First-principles data

[r2SCAN on HSE06 geometries] Si-I, selenium–vacancy pair (Se_Si–Vac_Si), charge 0, spin 1, about C3v symmetry, nucleus: Se with 3 Si at 2.43 Å, part of the defect, 3.71 Å from the atom with the most spin (remark: the ground state is unsure; the isotropic part lacks core polarization; in a test radical the isotropic part was over 25% off the all-electron value): isotropic part of the ⁷⁷Se hyperfine interaction = -15.8 MHz, ⁷⁷Se dipolar hyperfine constant T (A∥ = A_iso + 2T) = 0.39 MHz
[optB88-vdW//rev-vdW-DF2] the reaction Ru(PhEt)* → Ru(cyclo[C(CH2CH2)CHCHCHCHCH])* + H* on Ru(10-15), PhEt: ethylbenzene (remark: the same calculation in rev-vdW-DF2 missed its lab check): forward activation barrier from the adsorbed reactant = 0.44 eV
[PBEsol on r2SCAN+rVV10 geometries] free-standing (100) slab of antipolar orthorhombic (Pbca) ZrO₂ with 6 cation layers, Miller indices based on a 10.1 × 5.3 × 5.1 Å unit cell, each surface carrying 1 extra O in peroxide form per 27 Å² cell (remark: not checked against measurements): surface formation energy (mean of both faces, relative to the crystal and free O2 at 0 K) = 1.80 J/m², E_rel w.r.t. monoclinic P21/c bulk and O₂(g) at 0 K = 542.8 meV per cation, polymorph energy of the bulk from which the slab was cut, measured from the monoclinic (P21/c) bulk = 41.0 meV per cation, reaction energy per O added to the bare film as a peroxide from O₂ (negative if favourable) = 0.128 eV, magnitude of the vacuum potential step across the slab = 0.00 eV
[PBEsol + transition-state theory with r2SCAN vibrations] RhSi (space group Pnma), Si vacancy (remark: the same calculation in r2SCAN missed its lab check on diffusion in compounds): base-10 logarithm of the b-axis defect diffusivity in cm²/s at 300 °C = -10.4
[r2SCAN+rVV10] cation-codoped polar orthorhombic ZrO₂ containing In (6.25% of cation sites) and Nb (6.25% of cation sites), no applied stress, one SQS realization with cell contents Zr₂₈In₂Nb₂O₆₄: mean static k value at fixed strain = 25.6, static relative permittivity εr along the long axis a at constant strain = 21.8, κ along b (static, fixed strain) = 27.5, clamped static relative permittivity along the polar axis c = 27.5
[r2SCAN on HSE06 geometries] α-Al₂O₃, native aluminum interstitial (Alᵢ), charge -2, spin 1/2, about C3 symmetry, nucleus: O with 4 Al at 1.85 to 1.94 Å, 1.89 Å from the atom with the most spin, mean of 3 alike (remark: the state is in doubt; in a test radical the isotropic part was over 25% off the all-electron value): isotropic part of the ¹⁷O hyperfine tensor = -50.5 MHz, ¹⁷O dipolar hyperfine coupling T (A∥ = a_iso + 2T) = -7.36 MHz
[r2SCAN+rVV10 on rev-vdW-DF2 geometries] α-quartz SiO₂(0001) surface with a geminal silanol density of 9.7 nm⁻², ordered monolayer of the aminosilane C22H49NSi (O-H* + R-SiMe2(NMe2) → O-SiMe2R* + HNMe2, R = octadecyl), molecular coverage 1.95 nm⁻², 2 per periodic cell (remark: this kind of calculation missed its lab check; such changes were mostly too negative): work function shift ΔΦ on coating (vacuum-level step, excluding band bending) = -0.90 eV
[optB86b-vdW on r2SCAN geometries] TiAlN₂ (space group I4₁/amd), tungsten-on-aluminum substitution (W_Al), alloy with an ordered atomic arrangement (remark: not checked against measurements): dissolution energy of W with elemental bulk W and Al as reference states = 1.44 eV